DFT results

NiAs2 in C2/c, no. 15, under uniaxial strain of +3% in the [001] direction, other dimensions fixed / GGA-PBEsol / strain energy per atom 13.67 meV atom⁻¹ / σ_uniaxial (tensile > 0) 8.330 GPa
BiSbTe3 in R3m, no. 160 / PET-OMat-S+D3(BJ) (machine-learned potential) / lowest zone-centre optic mode frequency (negative when imaginary) 43.38 cm⁻¹
Pt3Cu3Al2 in R-3m, no. 166 / PET-OMat-S (machine-learned potential) / lowest zone-centre optic mode frequency (negative when imaginary) 32.93 cm⁻¹
IrPd3Si4 in Pm, -1.5% uniaxial strain along [001] / GGA-PBE / a-axis lattice constant 5.594 Å / b-axis length 3.506 Å / unit-cell parameter c 6.057 Å / theoretical density 8.721 g cm⁻³ / mean nearest-neighbour (NN) spacing 2.428 Å / minimum first-shell coordination distance d_min of Pd 2.423 Å
Sb3NTe3 in P-62m, no. 189 / GGA-PBEsol / calculated band-gap energy 0.00 eV
cubic BaTiO3 / rigid-ion Morse (force field) / bulk modulus 163 GPa; vs experimental value: bulk modulus = 200 GPa (cubic perovskite)
Co3Pt2Cu3 in P4mm, no. 99, biaxially strained by -3% in the (001) plane / GGA-PBEsol / atomic volume 11.8 Å³ per atom
CsNiP3O9 in P-6c2, no. 188 / PBE+U / maximum site-projected spin moment 1.850 μ_B
Hf2W in Cmmm, no. 65, uniaxial [010] strain of -1.2% / GGA-PBEsol / atomic volume 18.9 Å³ per atom
RuCo2PtSi8 in P4/mmm, no. 123 / SCAN / D(E) averaged from about 0.4 eV below to about 0.4 eV above EF 0.311 states/eV per atom
Mn2Co2N in Cmmm, no. 65 / GGA-PBEsol / ΔEf -0.16 eV atom⁻¹
cubic K2TeCl6 / r²SCAN (remark: without LO-TO splitting) / ω_max(Γ) 300 cm⁻¹; vs experimental value: K2TeCl6 (phase not stated): highest zone-centre phonon = 301 cm⁻¹ (Raman-active A1g Te-Cl stretch, IR and Raman)
Ba2SrTi3O9 in Amm2, no. 38 / MACE-MPA-0+D3(BJ) (machine-learned potential) (remark: without LO-TO splitting) / ω_max(Γ) 787 cm⁻¹
SrPbTi2O6 in Amm2, no. 38, biaxially strained by -2% in the (001) plane / GGA-PBEsol (remark: doubtful) / electron effective mass m* 0.81 m₀
GeGaSbTe4, 2D form / GGA-PBE (remark: doubtful) / valence band maximum below the vacuum level 5.03 eV
Cd2Mn3O8 in C2/m, no. 12 / PBEsol+U / magnetic moment per atom 0.69 Bohr magnetons per atom